Task: estimate the PBEsol on HSE06 geometries result for a sodium substitutional on magnesium complexed with a magnesium-site vacancy in magnesium oxide (charge -1, spin 1, about C2v symmetry, nucleus: Na with 6 O at 2.21 to 2.25 Å, part of the defect, 2.25 Å from the atom with the most spin).
Answer: quadrupole coupling eQVzz/h of ²³Na -1.00 MHz and net spin on the atom (in its Voronoi cell) -0.003 electrons

Task: estimate the harmonic transition-state theory on RPBE//rev-vdW-DF2 result for the reaction Rh(acac)(cod)* → Rh(CH3C(O)CHC(CH2)O)(cod)* + H* on Rh(211) precovered with 7.9 NH per nm² (1.78 nm² cell, acac: acetylacetonate, cod: 1,5-cyclooctadiene) (remark: any barrier to entering the layer is left out; may be too fast, as any rise to the separated fragments isn't counted).
Answer: log10 of the reaction probability per collision from the gas (300 °C, if the layer doesn't block it) -22.1

Task: estimate the detailed balance with unit sticking on r²SCAN+rVV10//rev-vdW-DF2 result for adsorbed MoO2I2 on the Mo–Si-terminated t-MoSi2(110) surface (t = tetragonal) (remark: the same calculation in rev-vdW-DF2 missed its lab check on binding energies).
Answer: log10 of the desorption rate constant in s⁻¹ (200 °C) -30.3, log10 of the desorption rate constant in s⁻¹ (300 °C) -21.8 and log10 of the desorption rate constant in s⁻¹ (400 °C) -16.0

Q: What does HSE06 ΔSCF on r²SCAN+rVV10 geometries give for an N atom (in a molecule with no bond to the surface; bonded to 2 N; accepting an H bond from N) of intact adsorbed benzotriazole on β-Si3N4(0001) (6.0 NH2/nm², 6.0 NH/nm²) (coverage = 0.67/nm2) (remark: its lab check passed, but had no case like this)?
A: The core-level N 1s binding energy (from the vacuum level of the adsorbate-free surface, calibrated to one measured line) is 404.61 eV and the core-level N 1s binding-energy shift (relative to the substrate's own line) is 4.18 eV.

Q: What does DFT-r2SCAN give for an extra Pb atom in hydrogenated amorphous silicon nitride (SiN:H) with 20% H (charge +3, Fermi level at mid-gap, mean over cells' lowest sites) (remark: not checked against measurements; the glass is a bond-switching model; charge or spin leaves the guest in some cells; the guest binds to a flaw of the glass in some cells)?
A: The solution energy (against bulk Pb) is 4.97 eV and the solution energy (against a free Pb atom) is 2.16 eV.

Q: What does HSE06-D3(BJ)//r²SCAN+rVV10 give for the reaction Hf(CH3COO)2* + 2 Cl* → Hf vacancy + HfCl2(CH3COO)2(g) at a top Hf atom (originally bonded to 4 O and 3 Cl) on chlorinated monoclinic HfO2(-111), with 9.2 Cl per nm² (1.31 nm² cell) (remark: not checked against measurements; includes the strain of a crowded layer; may include a rearrangement of the surface)?
A: The desorption energy of the etch product is 3.08 eV.

Q: What does ωB97M-V/C-PCM//B3LYP-D4 give for the breaking of the Zr-O bond in a cluster model of ZrO2, ZrF3-OZr(OH)3, on reaction with HF2⁻ in the aqueous phase (3 extra explicit H2O, [etchant] = 1 M, incoming ligand coordinates to the metal first) (remark: this method missed its lab check; the metal has fewer neighbors than in many solids, so may react far more easily than its film; the metal may hold too few waters; ωB97M-V's barriers on metals are below measured ones; forms with a further bridge, which can be much lower, were left out)?
A: The log10 of the Eyring rate per bond in s⁻¹ (25 °C, 1 mol/L of etchant) is 4.7.

Task: estimate the HSE06 on r²SCAN geometries result for an O atom (bonded to 1 In and 3 Zn; 3.76 Å from the defect) at an O vacancy (charge +2; the missing O was bonded to 1 In and 3 Zn; nearest metals Zn at 1.8 Å, Zn at 2.0 Å, In at 2.7 Å, Zn at 2.7 Å and In at 3.3 Å) in amorphous In-Zn oxide (In:Zn = 2:1) (remark: such values missed their lab check; a learned potential made the glass).
Answer: quadrupole coupling C_Q of ¹⁷O 2.60 MHz

Q: What does DFT-HSE06 give for interstitial Si near the interface of HfO2/SiO2 on Si(001) (1.7 Å into the amorphous SiO2 from interface 2, the first interface of SiO2 with HfO2, bonded to 2 O at charge +2, bonded to 3 O + 1 Si at charge 0) (remark: one site in one model)?
A: The net spin moment (charge state +2) is 0.00 μB, the length of the Si atom's shortest bond, to O (charge state +2) is 1.691 Å and the intrinsic atomic orbital (IAO) charge of the Si atom (charge state +2) is 0.94 e.

Q: What does r²SCAN+rVV10 give for perovskite BaTiO3 with 1 Mg and 2 Nb both substituting for Ti per 8 formula units (zero-stress geometry with Cm symmetry, lowest-energy atomic arrangement found, axes chosen so that a_pc ≤ b_pc ≤ c_pc) (remark: not checked against measurements; includes local shifts around the defects)?
A: The mean polar displacement of Ti along a is 0.066 Å, the mean polar displacement of Ti along b is 0.112 Å and the mean polar displacement of Ti along c is 0.112 Å.

Q: What does DFT-PBEsol give for the band of the antisymmetric Mo-O stretch of O bonded to Mo (mixed with the Si-O stretch of O bonded to Mo and Si; one mode per cell) at the reacting site after the step O-H* + MoO2Cl2 → O-MoO2Cl* + HCl on (0001) face of 4H-SiC with each surface silicon capped by a single OH group (cell covering 1.0 square nanometres) (remark: an idealized termination; the product may have lower forms)?
A: The harmonic wavenumber is 964 cm-1.

Task: estimate the DFT-r2SCAN result for an In atom (neighbours O at 2.08, 2.16, 2.20 and 2.29 Å; H at 1.79 Å; nearest metal In at 3.01 Å; 1.79 Å from the defect) at an O vacancy holding two H (charge 0; as two H on metals; the missing O was bonded to 4 In; nearest metals In at 2.1 Å, In at 2.2 Å, In at 2.5 Å, In at 2.5 Å and Ga at 3.6 Å) in a-In–Ga–Zn–O with cation ratio In:Ga:Zn = 3:1:2 (remark: not checked against measurements; a learned potential made the glass; with the core hole its sign may differ).
Answer: initial-state In 1s binding-energy shift (relative to its element's mean in the defect-free film) 0.38 eV and initial-state In 1s binding-energy shift (relative to the same atom without the defect) -0.28 eV